Computed values

Q: What does r2SCAN give for an In atom (bonded to 6 O; to 5 O without the defect; 2.69 Å from the defect) at interstitial H (charge -1; as a hydroxyl; nearest metals In at 2.5 Å, In at 2.7 Å, Ga at 2.9 Å, In at 3.0 Å and Ga at 3.0 Å) in low-density non-crystalline InGaZnO4 (mass density 5.53 g/cm³) (remark: such values missed their lab check, which had only other elements; a learned potential made the glass; it may ionize in a larger cell; metals trap two of the electrons, and in HSE06 such forms are almost never as stable as charge +1)?
A: The C_Q (e²qQ/h) of ¹¹⁵In is -313 MHz and the EFG tensor asymmetry is 0.10.

Q: What does transition-state theory on rev-vdW-DF2//r2SCAN+rVV10 give for the reaction [CH3O3S]* + Ru(EtCp)2 → EtCp* + [CH3O3S]Ru(EtCp) (Ru(EtCp)2 = bis(ethylcyclopentadienyl)ruthenium) at a full inhibitor layer of methanesulfonic acid (bound by MeSO3H + OH* → CH3SO3* + H2O; 3.4 per nm²), less one molecule per cell, on amorphous SiO2 with 4.1 OH/nm² (A = 1.45 nm², P = 10 Pa) (remark: not checked against measurements; from a constrained structure, not a true saddle; one patch of a glass that a learned potential made; the constraint may raise the top; the slab has a lower form; with estimated vibrations)?
A: The base-10 logarithm of the unimolecular rate constant from the adsorbed state in s⁻¹ at 250 °C is -25.2.